According to r²SCAN, a Pt_{i} center in α-quartz SiO2 (in its lowest form at each charge) (remark: not checked against measurements) has an E(+/0) - E_VBM of 2.61 eV, a pressure coefficient of the (+1/0) charge transition level with respect to the valence band edge of 39 meV/GPa and a pressure coefficient of the energy separation from the (+1/0) level up to the CBM of 54 meV/GPa.